Computed values

| formula | symmetry | system | functional | remark | room-temperature resistivity [uOhm cm] | measured |
|---|---|---|---|---|---|---|
| Mg$_2$La$_2$Sb$_2$N | I4/mmm, tetragonal | - | PBEsol | - | 24.4 | - |
| Y$_2$NiN$_2$ | I4/mmm, tetragonal | - | PBEsol | doubtful | 31.5 | - |
| Ta$_2$Mo | Fmmm, orthorhombic | - | PBEsol | - | 8.8 | - |
| Zr$_2$Al$_3$ | P4/m, tetragonal | - | r2SCAN | - | 32.9 | - |
| W$_5$Al | Cmmm, orthorhombic | - | r2SCAN | - | 80.5 | - |
| MgPt$_6$Sn | P4/mmm, tetragonal | keeping the MgPt$_6$Al lattice | r2SCAN | - | 22.5 | - |
| TiZr$_2$Pt | Ama2, orthorhombic | keeping the TiNb$_2$Pt lattice | PBEsol | - | 48.1 | - |
| rocksalt hafnium carbide | Fm$\bar{3}$m, cubic | +1.5% [110] uniaxial strain, lateral dimensions fixed | r2SCAN | - | 14.4 | unstrained HfC (Fm-3m): resistivity 39 μΩ cm (298 K) |
| Ca$_2$Pd | I4/mmm, tetragonal | - | PBEsol | - | 10.2 | - |
| Zr$_6$N$_2$O | P$\bar{3}$1m, trigonal | - | r2SCAN | - | 74.6 | - |
| TiVAs | P4/nmm | - | r2SCAN | - | 39.7 | - |
| ordered ScMg$_{0.5}$Zn$_{0.5}$ | P4/mmm, tetragonal | keeping the Sc$_2$AgZn lattice | PBEsol | - | 44.5 | - |
| LaZn | Imma | - | r2SCAN | - | 60.0 | - |
| Mg6GaAl | P4/mmm | - | r2SCAN | - | 7.4 | - |
| Ti4Si2CN | P-3m1 | - | PBEsol | - | 14.4 | - |
| IrPdSi$_2$ | Pmc2$_1$, orthorhombic | - | PBEsol | - | 40.6 | - |
| BaPdSnSi2 | I4mm | at the lattice parameters of BaPdGeSi2 | PBEsol | - | 17.4 | - |
| Au | Fm-3m | +3% biaxial strain in the (111) plane, other dimensions held | PBEsol | - | 3.6 | unstrained Au (Fm-3m): resistivity 2.35 μΩ cm (DC) |
| CoPdSi$_2$ | Pmc2$_1$, orthorhombic | keeping the IrPdSi$_2$ lattice | r2SCAN | - | 38.9 | - |
| Ca$_2$CuGa | Fm$\bar{3}$m, cubic | - | PBEsol | - | 23.9 | - |
| La$_2$CuSi$_3$ | P$\bar{6}$m2, hexagonal | keeping the La$_2$AgSi$_3$ lattice | r2SCAN | - | 42.5 | - |
| Ta$_2$GeB | P6$_3$/mmc, hexagonal | - | r2SCAN | - | 20.9 | - |
| LaYAgZn | F$\bar{4}$3m, cubic | - | PBEsol | - | 63.6 | - |
| Hf$_2$RhAl$_3$ | R$\bar{3}$m, rhombohedral | - | r2SCAN | - | 26.8 | - |